Computed values

At the HSE12 level, Pt7Ni5 intermetallic (space group Pmm2) (biaxial ε_∥ = -2%, (010) plane) shows a calculated E_g of 0.00 eV.